Calculated properties

Q: What does DFT-LDA give for Cs2Ge2Cl3Br3 [Cm]?
A: The shortest distance from Cs to its first shell of neighbours is 3.609 Å and the longest distance from Cs to its first shell of neighbours is 3.850 Å.

Q: What does DFT (PBEsol) give for Cs2SiSe3 [No. 12]?
A: The shortest distance from Cs to its first shell of neighbours is 3.531 Å and the longest distance from Cs to its first shell of neighbours is 4.031 Å.